Simulation summary

## TiSnS₄ (titanium tin sulfide) in P3m1, no. 156, -3% biaxial strain in the (0001) plane, other dimensions held
rVV10 results
remark: without LO-TO splitting
highest phonon wavenumber at q = 0 (without LO–TO splitting): 373 cm-1